Simulation summary

LDA on r²SCAN+rVV10 geometries run on C in place of N at the 180° domain wall on (21-30) in wurtzite AlN, an IDB* with a kink every 2½ cells, whose step moves those kinks, charge -1, one defect per 82 Å² of wall (remark: not checked against measurements; uncorrected for its images' field, which can attract the wall) finished: defect binding energy at the domain wall, where positive values favour binding = 0.010 eV, absolute energy difference between the two domains = 0.000 eV
r²SCAN on r²SCAN+rVV10 geometries run on polar orthorhombic Pca2₁ Hf0.5Zr0.5O2 with a proton bound to O at the 180° domain wall on (010), with the tetragonal pattern kept and the polar layers in register, cations ordered in planes that alternate along c, charge +1, defect at (0.25, 0.75, 0.25) of the non-polar parent's cell, 3-fold O site, one defect per 53 Å² of wall (remark: not checked against measurements; the proton changes its anion as the wall passes; a lower form on the path isn't counted; uncorrected for its images' field, which can attract the wall) finished: defect binding energy at the domain wall, where positive values favour binding = -0.003 eV